Q: What does DFT (r2SCAN) give for orthorhombic CdGeAs2 in Amm2?
A: The electronic density of states near the Fermi level (within about 0.4 eV) is 0.255 states/eV per atom.

Task: estimate the SCAN result for rhombohedral InAlGa2O6 in R3 (remark: doubtful).
Answer: hole eff. mass (directional harmonic avg.) 1.637 mₑ

Q: What does DFT (LDA) give for orthorhombic Pd2GeSi (1 0 0) in Pmn21 (3.5 Å film)?
A: The vacuum work function is 5.03 eV.

Q: What does PBE+D3(BJ) give for a sheet of monoclinic W2S3Se in P21/m (2 layers)?
A: The VBM depth below vacuum is 5.48 eV.